First-principles data

Task: estimate the HSE06+D3 result for CdBi2S4 (space group R-3m).
Answer: volume per atom 24 A^3/atom